HSE06 on r2SCAN+rVV10 geometries gives layered hexagonal GaN co-doped with 12.5 cat% Mg and 12.5 cat% Sn, held flat (0 GPa, Ga36Mg6Sn6N48 quasirandom supercell, single configuration) (remark: this method missed its lab check) a calculated electronic band gap (counting any defect levels) of 1.91 eV.